Relaxed structures from a DFT study of an O vacancy near the interface of SiO2 on the polar faces of 4H-SiC

They can include metastable forms and reference structures, such as a clean host or a free molecule. Learned potentials proposed many of the starting structures, and made any amorphous part.

A reaction's end (C91H9O62Si120, net moment 1 μB), relaxed in r2SCAN:
282
Lattice="11.0972 0 0 -0.4268 11.089 0 -0.8096 0.6209 25.9901" pbc="T T T"
C 4.051 4.636 0.504
C 4.918 1.641 0.649
C 3.167 7.626 0.624
C 7.957 1.039 0.727
C 0.966 5.303 0.722
C 6.15 6.861 0.693
C 8.263 9.03 0.681
C 10.844 0.11 0.757
C 1.879 2.382 0.755
C 10.009 3.053 0.781
C 7.027 3.889 0.768
C 9.175 6.066 0.815
C 0.175 8.288 0.795
C 5.299 9.819 0.775
C 2.312 10.558 0.751
Si 3.616 2.901 1.235
Si 2.748 5.855 1.167
Si 6.59 2.175 1.336
Si 5.732 5.129 1.286
Si 7.846 7.323 1.341
Si 4.873 8.086 1.326
Si 1.889 8.817 1.336
Si 7.028 10.321 1.264
Si 1.454 0.66 1.372
Si 0.601 3.58 1.378
Si 8.732 4.316 1.385
Si -0.232 6.585 1.43
Si 9.973 9.498 1.364
Si 4.027 11.043 1.355
Si 9.628 1.364 1.488
C 2.748 5.842 3.122
C 6.593 2.148 3.226
C 3.616 2.898 3.161
C 5.726 5.109 3.188
C 7.872 7.318 3.225
C 4.876 8.071 3.211
C 1.902 8.803 3.225
C 9.996 9.518 3.248
C 7.032 10.309 3.184
C 4.032 11.034 3.235
C 1.466 0.666 3.253
C 9.6 1.386 3.324
C 0.617 3.608 3.257
C 8.733 4.353 3.257
C -0.223 6.57 3.283
Si 5.308 3.384 3.836
Si 2.339 4.125 3.818
Si 7.436 5.592 3.847
Si 4.447 6.339 3.817
Si 1.495 7.07 3.846
Si 6.59 8.569 3.83
Si 6.169 0.427 3.853
Si 3.183 1.176 3.851
Si 0.209 1.893 3.914
Si 8.297 2.629 3.883
Si 10.443 4.841 3.886
Si 9.579 7.802 3.88
Si 3.605 9.304 3.858
Si 0.616 10.023 3.871
Si 8.725 10.748 3.89
C 6.172 0.413 5.747
C 5.315 3.377 5.738
C 2.345 4.122 5.73
C 7.444 5.592 5.739
C 4.456 6.339 5.723
C 1.496 7.07 5.743
C 6.592 8.561 5.73
C 3.186 1.169 5.755
C 0.203 1.893 5.789
C 8.299 2.627 5.764
C 10.445 4.845 5.765
C 9.586 7.803 5.764
C 3.61 9.3 5.754
C 0.624 10.026 5.767
C 8.726 10.751 5.772
Si 1.484 0.664 6.399
Si 9.582 1.391 6.381
Si 6.588 2.134 6.373
Si 3.615 2.889 6.382
Si 0.642 3.625 6.378
Si 8.73 4.357 6.368
Si 5.732 5.107 6.357
Si 2.765 5.841 6.379
Si -0.214 6.574 6.367
Si 7.867 7.322 6.358
Si 4.887 8.063 6.367
Si 1.91 8.795 6.385
Si 10.014 9.527 6.392
Si 7.018 10.274 6.39
Si 4.04 11.022 6.386
C 8.736 4.353 8.245
C 5.732 5.108 8.242
C -0.206 6.578 8.244
C 7.868 7.326 8.234
C 1.486 0.666 8.289
C 9.583 1.387 8.254
C 6.586 2.124 8.257
C 3.619 2.882 8.283
C 0.65 3.624 8.257
C 2.766 5.838 8.279
C 4.893 8.059 8.264
C 1.915 8.794 8.277
C 10.02 9.531 8.276
C 7.02 10.275 8.282
C 4.041 11.017 8.284
Si 10.045 3.103 8.849
Si 6.998 3.855 8.838
Si 9.169 6.109 8.826
Si 7.88 0.914 8.911
Si 4.888 1.648 8.938
Si 1.916 2.397 8.923
Si 4.04 4.605 8.919
Si 1.06 5.343 8.91
Si 6.17 6.826 8.89
Si 3.196 7.562 8.918
Si 0.206 8.297 8.9
Si 8.306 9.039 8.896
Si 5.314 9.779 8.92
Si 2.34 10.519 8.916
Si -0.657 11.262 8.905
C 10.058 3.09 10.711
C 6.993 3.846 10.69
C 9.173 6.112 10.675
C 7.885 0.917 10.82
C 1.916 2.405 10.83
C 4.047 4.605 10.83
C 1.062 5.338 10.821
C 6.175 6.823 10.79
C 3.203 7.562 10.826
C 0.207 8.289 10.791
C 8.312 9.034 10.786
C 5.318 9.776 10.827
C 2.339 10.52 10.808
C -0.658 11.268 10.798
C 4.887 1.646 10.87
Si 8.741 4.349 11.108
Si 1.482 0.671 11.413
Si 9.594 1.418 11.45
Si 6.613 2.162 11.449
Si 5.779 5.087 11.403
Si -0.246 6.555 11.401
Si 7.894 7.291 11.39
Si 1.909 8.795 11.426
Si 10.026 9.535 11.396
Si 7.038 10.265 11.424
Si 3.608 2.897 11.506
Si 0.612 3.617 11.456
Si 2.775 5.839 11.464
Si 4.911 8.052 11.473
Si 4.034 10.994 11.488
C 8.748 4.333 12.833
C 1.489 0.673 13.271
C 5.825 5.071 13.291
C -0.271 6.526 13.303
C 7.916 7.259 13.286
C 1.894 8.794 13.303
C 10.034 9.548 13.265
C 7.049 10.256 13.296
C 9.591 1.442 13.426
C 6.628 2.173 13.381
C 0.572 3.621 13.407
C 2.794 5.855 13.373
C 4.931 8.043 13.422
C 4.04 10.979 13.424
C 3.589 2.918 13.472
Si 7.647 5.43 13.811
Si 6.219 0.408 13.933
Si 8.365 2.869 13.883
Si 10.206 4.786 13.858
Si 1.431 7.07 13.907
Si 9.61 7.806 13.853
Si 0.63 10.041 13.892
Si 8.744 10.762 13.927
Si 3.173 1.147 13.974
Si 0.23 1.871 13.987
Si 5.353 3.402 13.983
Si 4.566 6.287 13.955
Si 6.68 8.516 13.962
Si 3.572 9.21 14.047
Si 2.248 4.194 14.052
C 8.731 4.394 15.16
H 1.262 7.153 15.352
O 9.555 7.935 15.485
O 0.677 10.221 15.539
O 5.894 11.443 15.536
O 2.952 1.046 15.611
O 0.414 1.672 15.649
O 5.483 3.598 15.626
O 4.792 6.132 15.59
O 7.007 8.547 15.594
O 8.756 10.502 15.558
O 1.969 4.493 15.666
O 3.344 8.944 15.668
Si 8.5 8.997 16.137
Si 1.511 0.564 16.223
H 8.715 4.437 16.247
Si 5.153 4.875 16.574
H 10.19 1.795 16.986
Si 6.188 0.564 17.117
Si 2.353 5.145 17.11
O 2.427 6.762 17.116
Si 3.078 8.255 17.13
H 4.768 0.771 17.394
O 3.822 4.561 17.441
O 7.11 1.838 17.52
O 6.205 5.218 17.748
O 8.775 8.939 17.704
O 1.616 0.447 17.825
O 9.759 1.509 17.802
O 4.538 8.175 17.811
O 6.244 10.284 17.851
O 2.083 9.135 18.06
O 1.437 4.595 18.326
Si 8.432 2.169 18.408
O 8.617 3.78 18.578
O 8.967 6.473 18.7
Si 5.619 9.02 18.653
Si 8.415 7.98 18.948
Si 1.475 10.361 18.933
Si 4.474 2.489 19.132
O 6.8 8.005 19.073
O 2.874 2.605 19.433
Si 5.807 5.194 19.369
Si 8.645 5.103 19.518
Si 1.784 3.753 19.685
H 4.84 6.227 19.723
O 0.076 10.053 19.673
O 8.147 1.448 19.821
O 5.244 3.745 19.809
O 5.05 1.172 19.909
O 4.893 9.585 19.969
O 2.531 10.73 20.118
O 0.42 3.058 20.207
O 7.195 5.345 20.189
O 9.063 8.612 20.275
Si 4.1 10.868 20.531
O 9.726 4.913 20.696
Si 10.09 9.728 20.829
O 2.349 4.729 20.876
Si 8.667 1.196 21.314
Si -0.581 3.658 21.34
O 9.253 11.018 21.333
O 9.484 2.515 21.781
O 1.016 6.757 21.771
O -0.251 9.076 22.105
O 4.49 10.901 22.1
Si 1.605 5.305 22.194
O 7.356 0.992 22.255
O 0.365 4.275 22.527
Si 0.164 7.685 22.782
Si 5.608 11.583 23.06
O 9.939 6.834 23.219
O 2.506 5.557 23.516
O 5.237 1.595 23.904
O 8.833 4.465 24.096
O 1.115 7.948 24.073
O 4.046 3.705 24.207
O 6.104 10.599 24.231
O 9.799 2.048 24.327
O 5.067 5.981 24.311
O 3.929 8.177 24.261
O 6.678 8.227 24.277
O 2.402 10.122 24.332
O 8.672 10.407 24.32
O -0.01 11.211 24.336
O 2.606 1.58 24.363
Si 9.583 5.885 24.472
Si 3.653 5.187 24.604
Si 4.047 2.219 24.762
Si 5.314 7.505 24.815
Si 2.439 8.566 24.767
Si 7.287 9.675 24.811
Si 1.492 11.312 24.898
Si 9.627 11.629 24.884
Si 8.81 3.126 25.042
O 7.471 2.121 25.318
O -0.098 5.669 25.281
O 8.537 6.759 25.359
H 0.991 3.016 25.65
H 6.249 4.501 25.663
H -0.65 8.86 25.69
H 4.459 10.451 25.672

A reaction's end (C91H9O62Si120, net moment 1 μB), relaxed in r2SCAN:
282
Lattice="11.0972 0 0 -0.4268 11.089 0 -0.8096 0.6209 25.9901" pbc="T T T"
C 4.064 4.634 0.499
C 4.935 1.633 0.646
C 3.172 7.623 0.617
C 7.962 1.04 0.733
C 0.976 5.298 0.722
C 6.16 6.863 0.695
C 8.276 9.03 0.69
C 2.321 10.559 0.749
C 10.853 0.112 0.754
C 1.889 2.381 0.753
C 10.016 3.05 0.778
C 7.035 3.889 0.772
C 9.189 6.067 0.799
C 0.185 8.289 0.794
C 5.306 9.816 0.774
Si 3.628 2.898 1.229
Si 2.757 5.852 1.164
Si 6.598 2.175 1.345
Si 5.74 5.13 1.289
Si 7.857 7.322 1.34
Si 4.878 8.085 1.324
Si 1.898 8.817 1.333
Si 7.034 10.321 1.265
Si 1.462 0.66 1.371
Si 0.607 3.577 1.378
Si 8.74 4.318 1.38
Si -0.223 6.584 1.425
Si 9.984 9.5 1.367
Si 4.035 11.042 1.356
Si 9.635 1.364 1.49
C 2.751 5.844 3.121
C 6.594 2.153 3.232
C 3.619 2.9 3.158
C 5.728 5.113 3.191
C 7.876 7.32 3.225
C 4.877 8.073 3.21
C 1.905 8.806 3.225
C 7.033 10.313 3.186
C 4.034 11.036 3.236
C 1.468 0.669 3.253
C 9.602 1.389 3.325
C 0.618 3.61 3.258
C 8.736 4.358 3.255
C -0.221 6.573 3.281
C 9.999 9.523 3.251
Si 5.309 3.389 3.839
Si 2.34 4.127 3.817
Si 7.438 5.596 3.849
Si 4.448 6.343 3.819
Si 1.496 7.074 3.846
Si 6.591 8.572 3.831
Si 6.17 0.43 3.857
Si 3.184 1.18 3.852
Si 0.21 1.896 3.916
Si 8.298 2.635 3.886
Si 10.444 4.846 3.886
Si 9.581 7.806 3.882
Si 3.605 9.308 3.86
Si 0.618 10.027 3.874
Si 8.725 10.752 3.894
C 5.31 3.384 5.742
C 2.34 4.129 5.731
C 7.439 5.6 5.743
C 4.451 6.347 5.726
C 1.49 7.077 5.744
C 6.587 8.569 5.733
C 6.167 0.421 5.752
C 3.181 1.176 5.757
C 0.197 1.9 5.792
C 8.294 2.636 5.768
C 10.44 4.853 5.767
C 9.581 7.811 5.767
C 3.604 9.307 5.757
C 0.618 10.033 5.771
C 8.721 10.759 5.776
Si 1.478 0.672 6.403
Si 9.575 1.4 6.387
Si 6.582 2.142 6.378
Si 3.609 2.897 6.386
Si 0.636 3.633 6.381
Si 8.724 4.366 6.373
Si 5.726 5.115 6.36
Si 2.759 5.848 6.381
Si -0.22 6.583 6.371
Si 7.861 7.332 6.363
Si 4.881 8.071 6.37
Si 1.903 8.802 6.388
Si 10.006 9.536 6.399
Si 7.012 10.282 6.395
Si 4.033 11.03 6.39
C 5.721 5.119 8.246
C -0.219 6.59 8.249
C 7.856 7.341 8.242
C 1.473 0.677 8.294
C 9.57 1.399 8.261
C 6.575 2.134 8.263
C 3.608 2.893 8.287
C 0.638 3.635 8.261
C 8.725 4.366 8.252
C 2.753 5.849 8.281
C 4.881 8.072 8.268
C 1.901 8.805 8.28
C 10.004 9.543 8.286
C 7.008 10.288 8.289
C 4.029 11.028 8.289
Si 6.986 3.865 8.844
Si 9.155 6.123 8.833
Si 7.866 0.925 8.922
Si 4.877 1.66 8.944
Si 1.904 2.409 8.928
Si 10.033 3.115 8.856
Si 4.027 4.616 8.921
Si 1.046 5.355 8.914
Si 6.158 6.84 8.893
Si 3.182 7.574 8.919
Si 0.191 8.309 8.906
Si 8.288 9.056 8.913
Si 5.303 9.793 8.927
Si 2.326 10.531 8.92
Si -0.671 11.274 8.913
C 10.042 3.106 10.718
C 6.975 3.857 10.697
C 9.151 6.131 10.683
C 7.867 0.933 10.837
C 1.899 2.419 10.837
C 4.029 4.618 10.831
C 1.042 5.354 10.826
C 6.157 6.84 10.792
C 3.184 7.578 10.827
C 0.183 8.306 10.798
C 8.281 9.06 10.813
C 5.301 9.796 10.834
C 2.319 10.534 10.809
C -0.677 11.285 10.806
C 4.871 1.66 10.876
Si 8.722 4.365 11.114
Si 1.464 0.684 11.417
Si 5.762 5.102 11.399
Si -0.268 6.572 11.407
Si 7.87 7.312 11.403
Si 1.887 8.809 11.428
Si 10.002 9.554 11.409
Si 9.576 1.436 11.461
Si 6.595 2.173 11.468
Si 3.592 2.91 11.51
Si 0.595 3.632 11.465
Si 2.755 5.855 11.462
Si 4.892 8.072 11.472
Si 7.004 10.296 11.468
Si 4.013 11.008 11.491
C 8.727 4.351 12.839
C 1.466 0.686 13.275
C 5.804 5.092 13.28
C -0.298 6.545 13.31
C 7.887 7.286 13.302
C 1.866 8.807 13.302
C 10.002 9.571 13.28
C 9.569 1.464 13.437
C 6.606 2.189 13.407
C 0.555 3.636 13.422
C 2.773 5.871 13.369
C 4.908 8.07 13.414
C 6.995 10.304 13.371
C 4.005 10.99 13.413
C 3.572 2.929 13.479
Si 7.625 5.451 13.813
Si 8.343 2.892 13.898
Si 10.184 4.805 13.866
Si 4.545 6.316 13.927
Si 1.408 7.084 13.908
Si 9.584 7.827 13.865
Si 0.605 10.054 13.9
Si 6.132 0.456 14.028
Si 3.15 1.152 13.975
Si 0.21 1.88 13.993
Si 5.337 3.428 13.98
Si 6.648 8.542 13.989
Si 3.542 9.227 14.044
Si 8.715 10.792 13.951
Si 2.238 4.207 14.053
C 8.708 4.421 15.164
H 1.245 7.16 15.353
O 9.526 7.96 15.497
O 0.662 10.216 15.547
O 5.911 0.536 15.646
O 2.953 1.01 15.613
O 5.499 3.648 15.615
O 4.8 6.2 15.556
O 6.977 8.582 15.623
O 8.729 10.536 15.584
O 0.394 1.64 15.65
O 1.995 4.504 15.67
O 3.317 8.951 15.663
Si 1.512 0.551 16.243
H 8.689 4.461 16.249
Si 8.479 9.025 16.152
Si 5.207 4.96 16.526
H 10.35 1.706 17.047
H 1.985 2.599 17.109
Si 2.41 5.143 17.113
O 2.41 6.755 17.091
Si 3.074 8.236 17.115
Si 6.055 0.842 17.239
O 7.387 1.775 17.331
O 3.905 4.616 17.417
O 6.311 5.319 17.644
O 8.75 8.972 17.719
O 4.537 8.123 17.777
O 1.208 11.468 17.841
O 9.971 1.477 17.908
O 5.896 10.442 17.899
O 2.109 9.096 18.091
Si 8.582 2.131 18.361
O 1.557 4.583 18.369
O 8.747 3.754 18.456
Si 5.529 9.043 18.648
O 8.95 6.473 18.683
Si 4.701 2.101 18.906
Si 8.382 7.976 18.937
O 6.771 8.082 19.033
Si 1.468 10.301 18.961
O 3.143 2.571 19.18
Si 5.95 4.957 19.228
O 5.628 3.375 19.257
Si 8.755 5.043 19.443
Si 2.01 3.64 19.632
O 0.05 9.98 19.65
O 8.175 1.447 19.771
H 4.874 5.782 19.767
O 4.783 9.427 20.022
O 5.055 1.034 20.073
O 7.287 5.16 20.124
O 0.658 2.914 20.175
O 2.487 10.672 20.186
O 9.039 8.548 20.286
O 9.902 4.805 20.55
Si 4.061 10.727 20.632
Si 10.084 9.654 20.822
O 2.53 4.591 20.876
Si -0.422 3.546 21.23
Si 8.696 1.157 21.265
O 9.241 10.946 21.313
O 9.605 2.438 21.686
O 1.094 6.664 21.722
Si 1.709 5.214 22.142
O -0.216 8.987 22.065
O 7.375 0.97 22.211
O 4.526 10.745 22.181
O 0.47 4.181 22.447
Si 0.229 7.595 22.732
Si 5.643 11.549 23.052
O 10 6.753 23.177
O 2.556 5.501 23.493
O 5.244 1.578 23.847
O 1.169 7.886 24.025
O 8.835 4.456 24.096
O 4.125 3.698 24.229
O 9.766 2.032 24.305
O 5.092 5.989 24.311
O 3.949 8.186 24.263
O 6.691 8.238 24.28
O 2.381 10.106 24.322
O 8.715 10.376 24.327
O 6.165 10.639 24.268
O 0.005 11.244 24.324
O 2.638 1.576 24.36
Si 9.606 5.867 24.462
Si 3.691 5.174 24.604
Si 4.086 2.202 24.754
Si 5.33 7.512 24.818
Si 2.449 8.552 24.755
Si 7.321 9.671 24.825
Si 1.505 11.316 24.895
Si 9.637 11.628 24.879
Si 8.802 3.119 25.041
O 7.452 2.135 25.325
O -0.081 5.653 25.282
O 8.573 6.769 25.34
H 0.997 3.015 25.648
H 6.255 4.496 25.668
H -0.645 8.862 25.688
H 4.465 10.449 25.67

A reaction's end (C91H9O62Si120, net moment 1 μB), relaxed in r2SCAN:
282
Lattice="11.0972 0 0 -0.4268 11.089 0 -0.8096 0.6209 25.9901" pbc="T T T"
C 4.053 4.638 0.504
C 4.92 1.642 0.647
C 3.167 7.628 0.623
C 7.957 1.041 0.727
C 0.967 5.304 0.721
C 6.15 6.863 0.693
C 8.262 9.033 0.678
C 10.845 0.112 0.757
C 1.88 2.384 0.754
C 10.009 3.055 0.781
C 7.029 3.891 0.768
C 9.176 6.069 0.814
C 0.176 8.29 0.794
C 5.3 9.82 0.773
C 2.312 10.56 0.75
Si 3.617 2.902 1.234
Si 2.749 5.856 1.166
Si 6.591 2.176 1.336
Si 5.733 5.13 1.287
Si 7.846 7.325 1.339
Si 4.874 8.088 1.325
Si 1.89 8.819 1.335
Si 7.028 10.323 1.264
Si 1.454 0.662 1.371
Si 0.601 3.582 1.377
Si 8.732 4.319 1.386
Si -0.231 6.587 1.429
Si 9.973 9.5 1.363
Si 4.027 11.045 1.354
Si 9.628 1.366 1.488
C 2.748 5.844 3.121
C 6.593 2.15 3.225
C 3.617 2.899 3.16
C 5.727 5.111 3.188
C 7.873 7.32 3.224
C 4.877 8.072 3.209
C 1.903 8.805 3.224
C 9.996 9.52 3.247
C 7.032 10.311 3.184
C 4.032 11.036 3.233
C 1.466 0.668 3.252
C 9.601 1.388 3.323
C 0.617 3.609 3.256
C 8.733 4.355 3.257
C -0.223 6.572 3.282
Si 5.309 3.386 3.836
Si 2.339 4.126 3.817
Si 7.437 5.594 3.847
Si 4.447 6.341 3.817
Si 1.495 7.072 3.845
Si 6.59 8.571 3.83
Si 6.169 0.428 3.853
Si 3.183 1.178 3.85
Si 0.209 1.895 3.913
Si 8.297 2.631 3.883
Si 10.444 4.843 3.885
Si 9.58 7.804 3.88
Si 3.605 9.306 3.858
Si 0.616 10.025 3.87
Si 8.725 10.75 3.89
C 6.172 0.415 5.747
C 5.315 3.379 5.737
C 2.345 4.124 5.73
C 7.444 5.594 5.739
C 4.456 6.341 5.722
C 1.495 7.072 5.742
C 6.592 8.563 5.73
C 3.186 1.171 5.754
C 0.203 1.895 5.788
C 8.298 2.629 5.764
C 10.444 4.847 5.765
C 9.586 7.805 5.763
C 3.609 9.302 5.753
C 0.623 10.028 5.766
C 8.726 10.753 5.772
Si 1.484 0.666 6.398
Si 9.581 1.393 6.382
Si 6.588 2.136 6.373
Si 3.615 2.891 6.382
Si 0.642 3.627 6.377
Si 8.729 4.359 6.368
Si 5.732 5.109 6.356
Si 2.765 5.842 6.378
Si -0.214 6.576 6.367
Si 7.867 7.325 6.358
Si 4.887 8.065 6.366
Si 1.91 8.796 6.384
Si 10.013 9.53 6.393
Si 7.017 10.276 6.39
Si 4.039 11.024 6.385
C 8.736 4.355 8.246
C 5.732 5.109 8.241
C -0.207 6.58 8.244
C 7.868 7.329 8.234
C 1.485 0.668 8.289
C 9.582 1.389 8.255
C 6.586 2.126 8.257
C 3.619 2.884 8.283
C 0.649 3.626 8.257
C 2.765 5.84 8.277
C 4.892 8.062 8.262
C 1.913 8.796 8.276
C 10.018 9.534 8.277
C 7.02 10.277 8.283
C 4.04 11.019 8.283
Si 6.998 3.857 8.838
Si 9.168 6.111 8.826
Si 7.88 0.916 8.913
Si 4.888 1.65 8.938
Si 1.915 2.399 8.924
Si 10.044 3.104 8.85
Si 4.039 4.607 8.918
Si 1.059 5.345 8.909
Si 6.17 6.829 8.888
Si 3.194 7.564 8.916
Si 0.205 8.299 8.9
Si 8.305 9.042 8.897
Si 5.314 9.781 8.919
Si 2.338 10.521 8.915
Si -0.658 11.264 8.907
C 10.058 3.091 10.713
C 6.992 3.847 10.691
C 9.171 6.113 10.675
C 7.885 0.92 10.823
C 1.915 2.407 10.831
C 4.046 4.607 10.828
C 1.061 5.34 10.82
C 6.174 6.825 10.787
C 3.201 7.565 10.823
C 0.204 8.292 10.791
C 8.31 9.037 10.788
C 5.318 9.78 10.825
C 2.337 10.522 10.806
C -0.659 11.271 10.8
C 4.887 1.648 10.87
Si 8.74 4.35 11.109
Si 1.482 0.673 11.414
Si 5.779 5.089 11.4
Si -0.248 6.557 11.4
Si 7.892 7.293 11.389
Si 1.907 8.797 11.424
Si 10.024 9.538 11.398
Si 7.036 10.269 11.429
Si 9.594 1.421 11.455
Si 6.612 2.162 11.455
Si 3.608 2.899 11.505
Si 0.611 3.619 11.458
Si 2.773 5.841 11.461
Si 4.91 8.056 11.468
Si 4.032 10.996 11.484
C 8.746 4.332 12.835
C 1.49 0.675 13.273
C 5.823 5.075 13.286
C -0.274 6.527 13.301
C 7.914 7.261 13.284
C 1.892 8.795 13.301
C 10.032 9.551 13.269
C 7.046 10.26 13.303
C 9.592 1.444 13.435
C 6.625 2.173 13.391
C 0.572 3.623 13.412
C 2.792 5.856 13.369
C 4.93 8.049 13.413
C 4.037 10.979 13.415
C 3.588 2.919 13.469
Si 7.645 5.433 13.809
Si 6.208 0.406 13.943
Si 8.363 2.871 13.89
Si 10.204 4.788 13.86
Si 4.563 6.295 13.941
Si 1.429 7.071 13.902
Si 9.608 7.808 13.852
Si 0.63 10.042 13.894
Si 8.742 10.764 13.935
Si 3.176 1.147 13.973
Si 0.233 1.872 13.993
Si 5.35 3.408 13.98
Si 6.677 8.517 13.961
Si 3.571 9.213 14.042
Si 2.25 4.195 14.052
C 8.728 4.401 15.161
H 1.262 7.15 15.347
O 9.553 7.933 15.483
O 0.684 10.22 15.541
O 2.971 1.039 15.613
O 5.472 3.62 15.62
O 4.791 6.16 15.576
O 7.005 8.538 15.592
O 8.749 10.498 15.567
O 5.828 11.417 15.551
O 0.431 1.67 15.655
O 1.986 4.487 15.67
O 3.345 8.945 15.662
Si 8.496 8.989 16.14
Si 1.53 0.559 16.225
H 8.711 4.444 16.248
Si 5.16 4.91 16.556
H 10.275 1.764 17.035
Si 6.216 0.547 17.147
Si 2.359 5.155 17.11
O 2.409 6.771 17.103
Si 3.08 8.253 17.122
O 7.241 1.788 17.446
O 3.841 4.612 17.449
H 4.575 2.232 17.643
O 6.238 5.241 17.709
O 8.776 8.916 17.706
O 1.64 0.444 17.827
O 4.541 8.153 17.8
O 6.289 10.238 17.849
O 9.868 1.508 17.873
O 2.09 9.129 18.058
O 1.453 4.597 18.33
Si 8.499 2.15 18.403
O 8.659 3.767 18.563
Si 5.628 8.986 18.646
O 8.981 6.457 18.71
Si 1.475 10.348 18.933
Si 8.417 7.959 18.95
Si 4.442 2.428 19.082
O 6.801 7.963 19.074
Si 5.83 5.142 19.322
O 2.877 2.607 19.447
Si 8.661 5.08 19.516
O 5.316 3.647 19.657
Si 1.792 3.76 19.692
H 4.834 6.13 19.722
O 0.068 10.044 19.66
O 5.034 1.107 19.812
O 8.154 1.454 19.817
O 4.896 9.546 19.964
O 2.523 10.697 20.133
O 0.431 3.063 20.214
O 7.199 5.293 20.171
O 9.058 8.601 20.275
Si 4.101 10.834 20.508
O 9.726 4.903 20.71
Si 10.087 9.719 20.821
O 2.362 4.73 20.884
Si 8.673 1.193 21.309
Si -0.571 3.652 21.349
O 9.249 11.008 21.327
O 9.503 2.501 21.785
O 1.018 6.754 21.771
O -0.249 9.073 22.096
O 4.502 10.918 22.071
O 7.36 1.002 22.25
Si 1.611 5.306 22.2
O 0.375 4.272 22.534
Si 0.165 7.685 22.779
Si 5.612 11.587 23.049
O 9.94 6.834 23.217
O 2.511 5.562 23.521
O 5.233 1.591 23.895
O 8.834 4.466 24.094
O 1.116 7.95 24.069
O 4.05 3.706 24.206
O 6.105 10.6 24.217
O 9.798 2.05 24.328
O 5.07 5.982 24.311
O 3.93 8.178 24.26
O 6.678 8.229 24.277
O 2.403 10.125 24.33
O 8.672 10.41 24.319
O -0.01 11.214 24.334
O 2.606 1.583 24.362
Si 9.584 5.887 24.471
Si 3.658 5.188 24.607
Si 4.049 2.219 24.76
Si 5.315 7.507 24.815
Si 2.44 8.569 24.765
Si 7.287 9.678 24.807
Si 1.493 11.314 24.897
Si 9.627 11.632 24.884
Si 8.808 3.128 25.042
O 7.468 2.124 25.317
O -0.097 5.671 25.28
O 8.539 6.761 25.357
H 0.991 3.017 25.649
H 6.254 4.502 25.663
H -0.65 8.861 25.689
H 4.461 10.453 25.67
